First-principles data

When Ta3Nb3C4N2 [C2] is calculated with r2SCAN, the electronic DOS in a window of about ±0.4 eV centered on the Fermi energy is 0.397 states/eV per atom.
We ran r2SCAN on Al₂GaB₃P₆ [Cm, no. 8] (remark: doubtful: it includes the strain energy of another functional's geometry) and found that its E_f is -0.27 eV per atom.